Computed values

Crystal & Space group & System & Theory & Remark & Result \\
\hline
trigonal Si$_{4}$CGe$_{3}$(11$\bar{2}$0) surface & P3m1 & slab thickness = 3.7 Å & r2SCAN+rVV10 & - & E$_{vac}$ − E$_{VBM}$ 5.25 eV \\
trigonal MgCd$_{2}$Zn$_{3}$S$_{6}$ & P3m1 & Cl-for-S substitution (ClS) (site 3 of 6), 1/24 substitution & GGA-PBEsol & doubtful: the moment doesn't fit the electron count, so bands are partly filled on this k-mesh & M$_{tot}$ per cell 0.543 μB; maximum spin magnetic moment on a single atom 0.016 μB \\
Sc9HfAl2 & P4/mmm & neutral Sc-on-Al antisite, 24-atom cell, from the pure elements & SevenNet-0 (machine-learned potential) & - & energy of formation 1.24 eV \\
tetragonal MgY$_{2}$S$_{3}$(100) surface & I4/mmm & slab thickness = 7.6 Å & r²SCAN & - & computed bandgap 0.00 eV \\
tetragonal Sc$_{2}$NiAl$_{8}$ & P4/mmm & neutral native Ni interstitial (Ni$_{i}$), 44-atom simulation cell & HSE & - & N(E) within ~0.4 eV of E$_{F}$ 0.276 states/eV per atom \\
kieserite-type H$_{2}$NiSeO$_{5}$ & - & neutral vacancy on the O sublattice (VO) (next to 2 H), 36-atom simulation cell, with respect to the elemental phases & GGA-PBEsol & - & energy of formation 4.26 eV \\
tetragonal Mn$_{4}$RhCo$_{3}$(100) surface & I4/mmm & slab thickness = 10.1 Å & BEEF-vdW & - & magnetization M 2.26 μ_B/atom \\
tetragonal ordered In$_{0.8}$Ga$_{0.2}$As & I$\bar{4}$ & - & GGA-PBEsol & - & mean atomic volume 27.0 Å3/atom \\
orthorhombic VRh$_{2}$Pt(100) surface & Ama2 & slab thickness = 8.6 Å & HISS & doubtful: it includes the strain energy of another functional's geometry & surface energy σ 2.34 J/m² \\
hexagonal YCuIn(10$\bar{1}$0) surface & P$\bar{6}$2m & slab thickness = 12.9 Å & SG4 & - & N(E) within ~0.2 eV of E$_{F}$ 0.715 states/eV per atom \\
hexagonal ordered Ta$_{1.5}$Nb$_{0.5}$CN(11$\bar{2}$0) surface & P$\bar{6}$m2 & slab thickness = 7.4 Å & HSE & - & computed bandgap 0.00 eV \\
tetragonal TiWN(110) surface & I4$_{1}$md & slab thickness = 6.0 Å & PET-MAD-S 1.6 (machine-learned potential) & - & surface energy σ 3.21 J/m² \\
Y4Hf2AsP5 & C2/m & - & PET-OMat-S (machine-learned potential) & - & Voigt–Reuss–Hill shear modulus 65.17 GPa; modulus of elasticity (Hill average) 160.1 GPa; maximum phonon frequency at Γ (simulation cell) 329.6 cm⁻¹; ΔE$_{mix}$ vs. P$\bar{3}$m1 Y$_{2}$HfP$_{3}$ and P$\bar{3}$m1 Y$_{2}$HfAs$_{3}$ -0.613 meV per atom; Hill-averaged Poisson ratio 0.228; polycrystalline longitudinal sound velocity 5.481 km/s \\
tetragonal strontium oxyorthosilicate & P4/ncc & Sb-for-Si substitution (SbSi), 1/4 substitution & HSE & - & computed electronic gap between occupied and empty levels 1.857 eV; M$_{tot}$ per cell 1 μB; maximum spin magnetic moment on a single atom 0.238 μB \\
tetragonal MgTiAu$_{4}$(110) surface & P4/mmm & slab thickness = 9.6 Å & HSE12 & - & computed bandgap 0.00 eV \\
tetragonal Cs$_{4}$OBr$_{2}$ & I4/mmm & - & HSE & - & computed bandgap 1.75 eV \\
cubic HfCoNiIn & F$\bar{4}$3m & - & r2SCAN+rVV10 & - & N(E) within ~0.4 eV of E$_{F}$ 0.299 states/eV per atom; spin polarization around the Fermi energy 18.49 %; maximum spin magnetic moment on a single atom 1.552 μB \\
tetragonal La$_{3}$In$_{4}$Ge & I4/mcm & - & r2SCAN+SOC & doubtful: the cell's symmetry or starting geometry may have kept it from a lower structure & N(E) within ~0.4 eV of E$_{F}$ 0.613 states/eV per atom \\
rhombohedral MgTi$_{2}$C & R3m & - & v2-sregTM & - & N(E) within ~0.2 eV of E$_{F}$ 0.678 states/eV per atom; mean magnitude of the group velocity on the Fermi surface 2.857 10⁵ m/s \\
tetragonal ScRu$_{2}$Ge$_{2}$ & I4/mmm & Ga-for-Ge substitution (GaGe), doped with 25% gallium & r²SCAN & - & N(E) within ~0.4 eV of E$_{F}$ 0.514 states/eV per atom \\
PuOF & P4/nmm & (100) surface, 3.9 Å film & r²SCAN & - & maximum spin magnetic moment on a single atom 4.955 μB \\
TaNbO5 & C2 & Cl substituting for O (site 1 of 6), 1 in 20 & HSE & doubtful: it includes the strain energy of another functional's geometry & substitutional energy 4.49 eV \\
cubic Fe$_{3}$Sn(111) surface & Pm$\bar{3}$m & slab thickness = 6.5 Å & LDA & - & electron work function 4.63 eV \\
triclinic Cd$_{4}$FeOTeSe$_{3}$ & P1 & - & SCAN+rVV10 & - & magnetization M 0.40 μ_B/atom \\